Calculated properties

| Crystal | Space group | Theory | Stiffness matrix element C11 [GPa] | Stiffness matrix element C12 [GPa] | Stiffness matrix element C13 [GPa] | Stiffness matrix element C22 [GPa] | Stiffness matrix element C23 [GPa] | Stiffness matrix element C33 [GPa] |
|---|---|---|---|---|---|---|---|---|
| C16H14OS | Pc, monoclinic | r²SCAN+rVV10 | 16.9 | 8.4 | 10.1 | 15.7 | 10.0 | 15.2 |
| LaTeCl | Pnma, orthorhombic | r²SCAN+rVV10 | 99.3 | 49.9 | 39.6 | 96.6 | 45.3 | 93.7 |